formula  space group  case  method  remark  result
Ca3AlO  Pm-3m  -  DFT (LDA)  -  minimum optical phonon frequency ω$_{min}$ at the Γ point (imaginary modes negative) 146.2 cm⁻¹
Sc2Cu3Ga  R-3m  -  DFT (PBEsol)  -  minimum optical phonon frequency ω$_{min}$ at the Γ point (imaginary modes negative) 110.1 cm⁻¹
Ca3MnC4  C2/m  -  MACE-MPA-0 (machine-learned potential)  -  minimum optical phonon frequency ω$_{min}$ at the Γ point (imaginary modes negative) 88.04 cm⁻¹
PbLaRbF$_{6}$  P3, #143  lattice parameters set to CsLaPbF$_{6}$ values  DFT (r2SCAN)  -  minimum optical phonon frequency ω$_{min}$ at the Γ point (imaginary modes negative) 33.33 cm⁻¹; average high-frequency dielectric constant 2.672; long-wavelength refractive index n$_{∞}$ averaged over polarisation directions 1.635; birefringence (n$_{e}$ − n$_{o}$) 0.026
ScCaTeSe  R3m, #160  -  DFT (PBEsol)  -  minimum optical phonon frequency ω$_{min}$ at the Γ point (imaginary modes negative) 123.5 cm⁻¹; phonon resistivity ρ$_{ph}$ perpendicular to c at T = 300 K 33.89 μΩ cm; phonon-induced electrical resistivity in the c direction at 300 K 55.95 μΩ cm; total EPC strength λ 0.372; electronic mean free path at T = 300 K 5.118 nm
AuAgPt$_{2}$  P2/m, #10  under biaxial strain of +2% in the (001) plane  DFT (r2SCAN)  -  minimum optical phonon frequency ω$_{min}$ at the Γ point (imaginary modes negative) 70.82 cm⁻¹
silver aluminum selenide (AgAlSe$_{2}$)  P$\bar{4}$m2, #115  -  DFT (PBEsol)  -  minimum optical phonon frequency ω$_{min}$ at the Γ point (imaginary modes negative) 44.65 cm⁻¹; Tr(κ$_{L}$)/3 at 300 K 1.809 W/(m K); in-plane (⊥ c) lattice thermal conductivity at 300 K 2.052 W/(m K); lattice contribution to the c-axis thermal conductivity at 300 K 1.324 W/(m K); orientation-averaged phonon thermal conductivity at 300 K for isotopically pure material 1.818 W/(m K)
Ga$_{2}$RhMg$_{3}$  Immm, #71  uniaxial [100] strain of +1%  hybrid DFT (HSE06)  doubtful: it relaxed to a cell whose proportions differ from the given one's by over 8%  minimum optical phonon frequency ω$_{min}$ at the Γ point (imaginary modes negative) 72.34 cm⁻¹